{"compound": "ZnS (zinc sulphide)", "space_group": "P3m1, No. 156", "system": "uniaxial strain ∥ [0001]: -2.4%", "measured": "unstrained ZnS (phase not stated): hole mass 0.59 m_e", "method": "DFT-PBEsol", "m_h* (harmonic average over directions) [m0]": 0.373, "strain energy [meV per atom]": 4.503, "longitudinal stress in uniaxial tension (+) or compression (−) [GPa]": -2.948}
{"compound": "Li4Cu3FeF12", "space_group": "P-1", "method": "PBE+U", "largest atomic spin magnetic moment [Bohr magnetons]": 4.410}
{"compound": "K5AgS3", "space_group": "P-62m, No. 189", "method": "SevenNet-l3i5 (machine-learned potential)", "remark": "doubtful: the cell is unstable against strain in DFT", "C11 [GPa]": 31.99, "C12 [GPa]": 27.12, "C13 [GPa]": 0.59, "C33 [GPa]": 39.47, "C44 [GPa]": -0.25}
{"compound": "HfTiO4 (hafnium titanate)", "space_group": "I-4m2, No. 119", "system": "uniaxial strain ∥ [001]: +1%", "method": "DFT-PBEsol", "strain energy [meV per atom]": 0.425, "longitudinal stress in uniaxial tension (+) or compression (−) [GPa]": 1.264}
{"compound": "In3AlN4", "space_group": "P3m1, No. 156", "method": "GW (G0W0 from PBE)", "computed lowest direct band-gap energy E_dir [eV]": 0.730}
{"compound": "Ti2NbN3", "space_group": "Cmcm, No. 63", "method": "vdW-DF-cx", "volume [Å3/atom]": 9.9}
{"compound": "SrSnTi2O6", "space_group": "P4/mmm, No. 123", "system": "under 8 GPa", "method": "DFT-PBEsol", "a [Å]": 3.851, "cell length c [Å]": 7.708, "ρ [g/cc]": 5.784, "mean nearest-neighbor separation [Å]": 2.083, "d_min(Sr–first shell) [Å]": 2.707, "longest center-to-vertex distance in the Sr coordination polyhedron [Å]": 2.723}
{"compound": "BaSr2Ni6O12", "space_group": "P-6, No. 174", "method": "PBE+U", "heat of formation [eV per atom]": -1.53}
{"compound": "ClF3 (chlorine trifluoride)", "space_group": "Cmc21, No. 36", "method": "PBEsol+D3(BJ)", "computed lowest direct band-gap energy E_dir [eV]": 2.820}
{"compound": "Se (selenium)", "space_group": "C2/m, No. 12", "method": "DFT-PBEsol", "mean Fermi speed [10⁵ m/s]": 5.970}
{"compound": "Al4P3As", "space_group": "Amm2, No. 38", "system": "biaxial ε_∥ = -1.2%, (001) plane", "method": "DFT (LDA)", "longest center-to-vertex distance in the As coordination polyhedron [Å]": 2.411, "(001) out-of-plane strain [%]": 1.226}
{"compound": "In5P4As", "space_group": "I-4, No. 82", "system": "under 4 GPa", "method": "PBE+D3", "computed bandgap energy [eV]": 0.78}
{"compound": "RuCu2Al", "space_group": "P4/mmm, No. 123", "method": "SCAN", "computed bandgap energy [eV]": 0.00}
{"compound": "Ni8GeSi7", "space_group": "Cm", "system": "-0.5% biaxial strain in the (001) plane", "method": "DFT-PBEsol", "volume [Å3/atom]": 11.9}
{"compound": "YGa2N3", "space_group": "P3m1, No. 156", "method": "DFT-r2SCAN", "remark": "doubtful: the cell is unstable against strain in DFT", "C11 [GPa]": 237.4, "C12 [GPa]": 99.07, "C13 [GPa]": 84.29, "C33 [GPa]": 330.9, "C44 [GPa]": -31.40}
{"compound": "AuCrSiO4", "space_group": "Pnma, No. 62", "method": "PBE+U", "a [Å]": 10.79, "lattice constant b [Å]": 5.927, "cell length c [Å]": 5.201}
{"compound": "NaSi2N3", "space_group": "Cmc21, No. 36", "method": "DFT-PBEsol", "remark": "without LO-TO splitting", "ω_max(Γ) [cm⁻¹]": 1101}
{"compound": "InGaAl2P4", "space_group": "Cm, No. 8", "method": "DFT (LDA)", "m_h* (harmonic average over directions) [m0]": 0.265}
{"compound": "Co2Ni2SiGe", "space_group": "P-6m2, No. 187", "method": "PET-OMat-S (machine-learned potential)", "remark": "without LO-TO splitting", "ω_max(Γ) [cm⁻¹]": 359}
{"compound": "WIrO4", "space_group": "P-6m2, No. 187", "method": "DFT-r2SCAN", "remark": "doubtful: it includes the strain energy of another functional's geometry", "heat of formation [eV per atom]": -0.87}
{"compound": "WMo3Te8", "space_group": "Pmm2, No. 25", "method": "DFT (LDA)", "computed lowest direct band-gap energy E_dir [eV]": 0.794}
{"compound": "chalcopyrite copper gallium sulfide", "system": "biaxial ε_∥ = -1.2%, (100) plane", "measured": "unstrained CuGaS2 (chalcopyrite, I-42d): a = 5.36, c = 10.49 Å (298 K), density 4.35 g/cm³", "method": "DFT-r2SCAN", "cell length c [Å]": 10.38, "ρ [g/cc]": 4.452, "mean nearest-neighbor separation [Å]": 2.287, "d_min(S–first shell) [Å]": 2.286, "longest center-to-vertex distance in the S coordination polyhedron [Å]": 2.288, "(100) out-of-plane strain [%]": 1.428}
{"compound": "CdZnSe2", "space_group": "P-4m2", "system": "+2% biaxial strain in the (001) plane", "method": "Stillinger-Weber (force field)", "volume [Å3/atom]": 25.6}
{"compound": "SnGeSb4Se8", "space_group": "Cm, No. 8", "method": "DFT-PBE", "a [Å]": 13.01, "lattice constant b [Å]": 5.784, "cell length c [Å]": 11.84, "ρ [g/cc]": 5.313, "mean nearest-neighbor separation [Å]": 2.663, "β (conventional cell) [°]": 113.2}